Crystal & Symmetry & experimental value & Method & Shear modulus [GPa] & Young's modulus [GPa] & Poisson ratio & Density [g/cm³] & Hydrostatic bulk modulus [GPa] & Universal anisotropy index \\
\hline
C12H14O2S & P-1 & - & r2SCAN+rVV10 & 6.6 & 17.0 & 0.28 & 1.43 & 12.7 & 1.4 \\
trimanganese silicide (Mn₃Si) & #223 & Mn3Si (cubic, Fm-3m): density = 6.6 g/cm³ (theoretical density) & r²SCAN & 87.7 & 193 & 0.10 & 6.29 & 80.9 & 0.16 \\
Ni₂ZnP₂ & #12 & - & r²SCAN & 62.2 & 164 & 0.32 & 6.27 & 150 & 0.40 \\
ordered Ba₀.₁₈₇₅Sr₀.₈₁₂₅ & #38 & - & r²SCAN & 6.0 & 15.3 & 0.26 & 2.81 & 10.8 & 4.3 \\
Sc2NiIn & P4/mmm & - & r²SCAN & 43.4 & 112 & 0.29 & 5.76 & 89.4 & 0.48 \\
Pr2Mn3Cu9As7 & P-6 & - & r²SCAN & 45.0 & 118 & 0.31 & 7.57 & 103 & 0.09 \\
ordered Cd₀.₅Zn₀.₅O & #36 & - & r²SCAN & 34.5 & 95.5 & 0.38 & 6.75 & 132 & 2.0 \\
Zn₂(PO₄)F & #15 & - & r²SCAN & 48.0 & 129 & 0.34 & 4.63 & 132 & 0.29 \\
TiMo₈ & #12 & - & r²SCAN & 111 & 290 & 0.31 & 9.63 & 254 & 0.31 \\
CoIrGe4 & P4/mmm & - & r²SCAN & 34.8 & 96.6 & 0.39 & 9.41 & 146 & 0.10 \\
Ba₃Ga₂NbO₉ & #164 & - & r²SCAN & 83.1 & 213 & 0.28 & 6.69 & 160 & 0.25 \\
AmS₂Cl₂ & #12 & - & r2SCAN+rVV10 & 6.8 & 17.9 & 0.32 & 4.71 & 15.5 & 2.4 \\
ThSn2 & Cmcm & - & r²SCAN & 42.7 & 108 & 0.26 & 9.09 & 74.1 & 0.95 \\
LaCuAl₂ & #63 & - & r²SCAN & 44.5 & 113 & 0.26 & 5.06 & 79.3 & 0.66 \\
Ca₂YNbO₆ & #14 & - & r²SCAN & 81.0 & 206 & 0.27 & 4.55 & 150 & 0.17 \\
La2O2(O2) & Immm & - & r²SCAN & 28.2 & 77.1 & 0.37 & 5.73 & 94.6 & 7.6 \\